DFT results

formula & symmetry & method & birefringence & refractive index & lab value \\
\hline
MgAl2Se4 & R-3m & r²SCAN, of the electrons alone, at long wavelengths & 0.057 & 2.290 & - \\
orthorhombic As₂Rb₂Si & Ibam, orthorhombic & r²SCAN, of the electrons alone, at long wavelengths & 0.543 & 2.342 & - \\
triclinic Hg₂P₂Se₆ & P1̄, triclinic & r²SCAN, of the electrons alone, at long wavelengths & 0.760 & 2.740 & - \\
B-Ta2O5 & C2/c & HSE06, of the electrons alone, at long wavelengths & 0.160 & 2.172 & Ta2O5 (phase not stated): refractive index 2.24 (single crystal, at 514.5 nm) \\
BiOI & C2/m & r²SCAN, of the electrons alone & 0.627 & 2.548 & - \\
strontium chlorapatite (Sr₅(PO₄)₃Cl) & - & r²SCAN, of the electrons alone, at long wavelengths & 0.004 & 1.689 & refractive index 1.664 (hexagonal, at 589 nm, along c) \\
trigonal AsITe & P3m1, trigonal & r²SCAN, of the electrons alone, at long wavelengths & 1.260 & 3.938 & - \\
LiBaP & P63/mmc & r²SCAN, of the electrons alone, at long wavelengths & 0.216 & 2.732 & - \\
CsAuS2 & P4/mbm & r²SCAN, of the electrons alone, at long wavelengths & 1.009 & 2.398 & - \\
orthorhombic gallium sesquisulfide & Cmc2₁, orthorhombic & r²SCAN, of the electrons alone & 0.078 & 2.370 & Ga2S3 (β, monoclinic, Cc): size of the birefringence 0.0239 (single crystal) \\
rhombohedral LiLa₂TaO₆ (lithium lanthanum tantalum oxide) & R3̄, rhombohedral & HSE06, of the electrons alone, at long wavelengths & 0.075 & 2.061 & - \\
trigonal Li₂MgSe₂ (lithium magnesium selenide) & P3̄m1, trigonal & r²SCAN, of the electrons alone & 0.011 & 2.195 & - \\